First-principles data

RPBE//rev-vdW-DF2 predicts that atomic Si adsorbed on Mo(110) (remark: the same calculation in rev-vdW-DF2 missed its lab check) has a formation energy relative to SiH4(g) and H2(g) of -0.89 eV.

DD-PBE0 gives F at an interstitial site in amorphous In-Ga-Zn oxide (In:Ga:Zn = 1:1:2 at. ratio) (site where it relaxes to a fluoride ion in the -1 charge state, F coordinated to Ga (2.05 Å) and In (2.15 Å), Fermi level at the CBM, relative to ½F2) (remark: a learned potential made the glass; not checked against measurements; one site in one model) an energy of formation for charge state -1 of -3.20 eV.

optB88-vdW//rev-vdW-DF2 gives CCHCHC(CH)CHC adsorbed on the Ru(0001) surface (remark: the same calculation in rev-vdW-DF2 missed its lab check) a formation energy relative to CH4(g) and H2(g) of 6.45 eV.

HSE06 predicts that O interstitial defect in a low-density amorphous InGaZnO4 network (4.75 g cm⁻³) (at a site where it rests at charge 0 as a peroxide ion, with O bonded to Ga at 1.86 Å, and O bonded to Zn at 1.97 Å, In at 2.14 Å, Fermi level at the conduction band minimum, against ½O2) (remark: a learned potential made the glass; not checked against measurements, and a related check on crystals missed; a single hole may be bound too weakly; one site in one model) has an energy of formation for charge state -1 of 0.32 eV.

rev-vdW-DF2 predicts that CF3CO(ads) on N-precovered Rh(111) with an N areal density of 4.0 × 10^14 cm⁻² (A = 1.01 nm²) (remark: this method missed its lab check on clean surfaces) has a formation energy with H2O(g), CH4(g), HF(g) and H2(g) as reference species of 3.86 eV and a change in adsorption energy relative to the clean surface (positive = weaker binding) of 0.23 eV.

r2SCAN+rVV10//rev-vdW-DF2 predicts that cyclo[C(CH3)(NCH3)N(CH3)Si] adsorbed on Ir(111) (remark: the same calculation in rev-vdW-DF2 missed its lab check) has a formation energy with CH4(g), NH3(g), SiH4(g) and H2(g) as reference species of 1.73 eV.

optB88-vdW//rev-vdW-DF2 gives a single H atom adsorbed on Si-terminated C54 TiSi2(111) at a precoverage of 15.4 Si nm⁻² (A = 1.82 nm²) (remark: the same calculation in rev-vdW-DF2 missed its lab check on clean surfaces; the surface itself rearranges; the layer rearranges into a lower form than its reference; the layer is metastable) a ΔE_form, H2(g) reference of -0.73 eV.

HSE06 (relaxed in HSE06) gives F interstitial in amorphous In-Zn-O (In:Zn = 1:3) (site where it relaxes to a fluoride ion in charge state -1, F coordinated to two Zn atoms at 1.96 and 2.05 Å, E_F at the CBM, relative to ½F2) (remark: a learned potential made the glass; not checked against measurements; one site in one model) an energy of formation for charge state -1 of -2.63 eV.